First-principles data

optB88-vdW gives Rh3TiZr2 in Immm a D(E) averaged from about 0.4 eV below to about 0.4 eV above E_F of 0.575 states/eV per atom.